We ran GGA-PBE on InGaAl2Se6 [R3] (+1.2% biaxial strain in the (0001) plane) and found that its out-of-plane strain normal to (0001) is -0.826 %.
We ran GGA-PBE on SiZrO4 [P-4m2] and found that its mass per unit volume is 4.800 g cm⁻³, its average nearest-neighbor distance is 1.884 angstrom, its a-axis length is 3.333 angstrom, its length of lattice vector c is 5.710 angstrom and its mean bond length between the Si site and its 4 nearest neighbours is 1.813 angstrom. In the lab, SiZrO4 (phase not stated) shows a density of 4.7 g/cm³.
We ran SCAN on a 2D slab of PtS2 and found that its valence band maximum below the vacuum level is 6.7 eV.
We ran WC on hcp Ni and found that its magnetic moment per atom is 0.6 Bohr magnetons per atom. When Ni (Fm-3m) is measured, the saturation moment per atom is 0.6 μB (bulk).